DFT results

DFT (PBEsol) predicts that a neutral Ba-on-In antisite in BaIn2SiGe in I4mm (25-atom cell) has an average outward breathing displacement of the defect's nearest neighbours of 0.130 Å and a largest host-atom relaxation distance of 0.220 Å.

DFT (PBE) predicts that a neutral Al-site vacancy (site 2 of 3) in trigonal GaAlN₂ in P3m1 (supercell size: 48 atoms) has an average outward breathing displacement of the defect's nearest neighbours of 0.239 Å and a largest host-atom relaxation distance of 0.267 Å.

DFT (PBEsol) gives a neutral Pt-site vacancy in cubic Mo₆PtAl in Pm-3 (supercell size: 32 atoms) an average outward breathing displacement of the defect's nearest neighbours of -0.053 Å and a largest host-atom relaxation distance of 0.054 Å.

r2SCAN meta-GGA predicts that a neutral Sr-site vacancy in tetragonal SrAuSi₃ in I4mm (supercell size: 25 atoms) has an average outward breathing displacement of the defect's nearest neighbours of -0.033 Å and a largest host-atom relaxation distance of 0.089 Å.

DFT (PBEsol) gives a neutral Ag-site vacancy in cubic Cs₂AgAlCl₆ in Fm-3m (supercell size: 40 atoms) an average outward breathing displacement of the defect's nearest neighbours of 0.102 Å and a largest host-atom relaxation distance of 0.102 Å.

r2SCAN meta-GGA gives a neutral N vacancy (next to 2 Ti and 4 Zr) in Zr3TiN4 in Pm-3m (32-atom cell) an average outward breathing displacement of the defect's nearest neighbours of 0.052 Å and a largest host-atom relaxation distance of 0.100 Å.

r2SCAN meta-GGA gives a neutral Sn-on-Pt antisite in LiCdPtSn in F-43m (32-atom cell) an average outward breathing displacement of the defect's nearest neighbours of 0.149 Å and a largest host-atom relaxation distance of 0.279 Å.

DFT (PBEsol) gives a neutral Si-site vacancy (site 2 of 4) in monoclinic RuNiSi in Pm (supercell size: 24 atoms) an average outward breathing displacement of the defect's nearest neighbours of -0.032 Å and a largest host-atom relaxation distance of 0.152 Å.

DFT (PBEsol) predicts that a neutral Li-on-Mn antisite in LiMnAs in P4/nmm (24-atom cell) has an average outward breathing displacement of the defect's nearest neighbours of 0.056 Å and a largest host-atom relaxation distance of 0.061 Å.

DFT (PBEsol) predicts that a neutral O-site vacancy (4-fold site) in monoclinic YNbO₄ in P2/c (supercell size: 24 atoms) (remark: doubtful: the result may have an error that comes from the set-up or the analysis) has an average outward breathing displacement of the defect's nearest neighbours of -0.020 Å.

DFT (PBEsol) gives a neutral Ga-site vacancy (site 3 of 3) in monoclinic GaAlP₂ in Pm (supercell size: 24 atoms) an average outward breathing displacement of the defect's nearest neighbours of -0.084 Å and a largest host-atom relaxation distance of 0.156 Å.

DFT (PBEsol) predicts that a neutral N-site vacancy (next to 3 Mo and 3 Nb) in hexagonal Nb₂MoN₃ in P-6m2 (supercell size: 24 atoms) has an average outward breathing displacement of the defect's nearest neighbours of 0.002 Å and a largest host-atom relaxation distance of 0.079 Å.

DFT-LDA gives a neutral Zn vacancy (site 3 of 3) in Mg2CdZn3S6 in P3m1 (36-atom cell) an average outward breathing displacement of the defect's nearest neighbours of -0.067 Å and a largest host-atom relaxation distance of 0.377 Å.

rev-vdW-DF2 gives a neutral W antisite on the Te site (next to 3 Nb) in hexagonal NbWTe₄ in P-6m2 (supercell size: 24 atoms) an average outward breathing displacement of the defect's nearest neighbours of -0.205 Å and a largest host-atom relaxation distance of 0.217 Å.

DFT (PBEsol) gives a neutral Si antisite on the Ge site (site 4 of 7) in trigonal SnGe₇Si₄ in P3m1 (supercell size: 48 atoms) an average outward breathing displacement of the defect's nearest neighbours of -0.039 Å and a largest host-atom relaxation distance of 0.046 Å.

PBE+D3(BJ) gives a neutral Se antisite on the W site in trigonal WVS₂Se₂ in P3m1 (supercell size: 24 atoms) an average outward breathing displacement of the defect's nearest neighbours of 0.089 Å and a largest host-atom relaxation distance of 0.168 Å.